Within GGA-PBE, Mn6Pd6Ge5 (#189) is found to have an anisotropy field Ba from DFT-PBE of 0.3 T, a hardness parameter κ calculated with PBE of 0.39, a BH_max limit (DFT-PBE) of 161 kJ/m³ and a magnetic polarisation J (μ_0M) from DFT-PBE of 0.98 T.